DFT results

transition-state theory on r²SCAN+rVV10 (no better than guessing on published processes) run on clean Ru(0001) slab relative to AlN(0001) with NH3 on one quarter of the topmost Al atoms and NH2 on all the others, initial uptake of tricarbonyl(trimethylenemethane)ruthenium after the inhibitor aniline (100 Pa; a full layer wherever it stays), P_prec = 10 Pa (remark: this method missed its lab check on sticking probabilities; first steps on ideal surfaces, not a film's selectivity; this approach missed its lab check on selectivity; uptake on AlN may be too low; uptake on Ru(0001) may be too high) finished: decadic logarithm of the uptake rate ratio r(Ru(0001))/r(AlN) at 150 °C = 19.8, decadic logarithm of the uptake rate ratio r(Ru(0001))/r(AlN) at 250 °C = 16.8, decadic logarithm of the uptake rate ratio r(Ru(0001))/r(AlN) at 350 °C = 14.6